Simulation summary

Ba2Ga in I4/mcm by r²SCAN -> formation energy from the elements -0.27 eV atom⁻¹
Sr4PBiO in I4mm by LDA (remark: doubtful) -> zero-frequency electronic refractive index (directional average) 3.073